With HSE06 on r2SCAN+rVV10 geometries, we obtain for a vacancy of O at the 180° domain wall on (010) in polar orthorhombic (Pca21) Hf0.5Zr0.5O2 (with the tetragonal pattern reversed and the polar layers in register, which is locally Pbca, cations ordered in planes that alternate along c, charge +1, defect at (0.25, 0.25, 0.25) of the non-polar parent's cell, 4-fold O site, one defect per 53 Å² of wall) (remark: not checked against measurements; uncorrected for its images' field, which can attract the wall) an E_bind (defect–wall, positive when attractive) of 0.000 eV and an absolute difference in defect energy between the two domains of 0.003 eV. With r2SCAN on r2SCAN+rVV10 geometries, we obtain for Al in place of Zr at the 180° domain wall on (100) in polar orthorhombic (Pca21) ZrO2 (with the tetragonal pattern reversed and the polar layers in register, charge -1, defect at (0, 0, 0) of the non-polar parent's cell, one defect per 51 Å² of wall) (remark: not checked against measurements; the wall slides freely from some places; the wall is held partway through a step, so it depends on the defects' spacing; uncorrected for its images' field, which can attract the wall) an E_bind (defect–wall, positive when attractive) of 0.225 eV. With r2SCAN on r2SCAN+rVV10 geometries, we obtain for aluminum substituting for zinc at the 180-degree domain wall on (10-10) in wurtzite ZnO (zigzag inversion domain boundary (IDB*), charge state q = +1, one defect per 201 Å² of wall) (remark: not checked against measurements; uncorrected for its images' field, which can attract the wall) an E_bind (defect–wall, positive when attractive) of 0.120 eV and an absolute difference in defect energy between the two domains of 0.002 eV. Calculations on Sc in place of Al paired with O in place of N at the 180° domain wall on (21-30) in wurtzite AlN (an IDB* with a kink every 2½ cells, whose step moves those kinks, charge +1, defect at (0.333, 0.667, 0) and (0.333, 0.667, -0.5) of the non-polar parent's cell, one defect per 82 Å² of wall) with LDA on r2SCAN+rVV10 geometries (remark: not checked against measurements; uncorrected for its images' field, which can attract the wall) yield an E_bind (defect–wall, positive when attractive) of 0.106 eV and an absolute difference in defect energy between the two domains of 0.272 eV. With r2SCAN+rVV10, we obtain for silicon substituting for gallium at the 180-degree domain wall on (21-30) in wurtzite GaN (IDB*-type boundary kinked every 2½ cells, advancing by displacement of its kinks, defect in the +1 charge state, 87 Å² of wall per defect) (remark: not checked against measurements; uncorrected for its images' field, which can attract the wall) an E_bind (defect–wall, positive when attractive) of 0.191 eV and an absolute difference in defect energy between the two domains of 0.000 eV. Calculations on a proton bonded to O at the 180° domain wall on (010) in polar orthorhombic (Pca2₁) Hf0.5Zr0.5O2 (with the tetragonal pattern reversed and the polar layers in register, which is locally Pbca, cations ordered in planes that alternate along c, charge +1, defect at (0.25, 0.75, 0.25) of the non-polar parent's cell, 3-fold O site, one defect per 53 Å² of wall) with r2SCAN+rVV10 (remark: not checked against measurements; uncorrected for its images' field, which can attract the wall) yield an E_bind (defect–wall, positive when attractive) of 0.017 eV and an absolute difference in defect energy between the two domains of 0.000 eV. With r2SCAN on r2SCAN+rVV10 geometries, we obtain for hafnium substituting for gallium at the 180-degree domain wall on (10-10) in wurtzite GaN (zigzag inversion domain boundary (IDB*), charge state q = +1, one defect per 99 Å² of wall) (remark: not checked against measurements; uncorrected for its images' field, which can attract the wall) an E_bind (defect–wall, positive when attractive) of 0.081 eV and an absolute difference in defect energy between the two domains of 0.000 eV. Calculations on carbon substituting for nitrogen at the 180-degree domain wall on (10-10) in wurtzite AlN (zigzag inversion domain boundary (IDB*), charge state q = -1, one defect per 93 Å² of wall) with LDA on r2SCAN+rVV10 geometries (remark: not checked against measurements; uncorrected for its images' field, which can attract the wall) yield an E_bind (defect–wall, positive when attractive) of 0.029 eV and an absolute difference in defect energy between the two domains of 0.000 eV.